First-principles data

tetragonal TiCrN2 [P4/mmm], 1 + 1 superlattice; DFT (PBEsol); mass density: 5.953 g cm⁻³; average nearest-neighbor distance ⟨dNN⟩: 2.065 Å; a-axis lattice constant: 2.939 Å; c lattice constant: 4.130 Å; avg. distance from Ti to its 6 NNs: 2.074 Å; avg. distance from Cr to its 6 NNs: 2.074 Å
PtSSe, atomically thin sheet, two layers, parallel, S over S; RPBE (remark: doubtful); EA: 4.13 eV
HfSeTe, atomically thin sheet; PBE+D3(BJ); DOS near EF (about ±0.2 eV): 0.223 states/eV per atom
trigonal Mg3O2Se [P-3m1]; DFT (PBEsol); mass density: 3.998 g cm⁻³; average nearest-neighbor distance ⟨dNN⟩: 2.285 Å; a-axis lattice constant: 3.278 Å; c lattice constant: 8.210 Å; avg. distance from Se to its 6 NNs: 2.579 Å